Simulation summary

Within PBEsol, Al2TeO6 [P42/mnm] (partner: Ag(001), face: (1 0 0)) is found to have a Wad on Ag(001) (PBEsol) of 1.20 J/m², a PBEsol-calculated adhesion-to-cohesion ratio for contact with silver (001) of 0.54 and a specific interfacial energy with the (001) face of silver using the PBEsol functional of 1.47 J/m².